First-principles data

SiO2 on (001) silicon (model 2), Si dangling bond (backed by three Si, a model of the Pb1 centre) near the interface, located in Si, interface 2 at a distance of 1.1 Å by HISS (remark: one site in one model; one charge is only metastable; the same calculation in HSE06 failed its lab check) → defect level (0/-1) above E_V of silicon 1.46 eV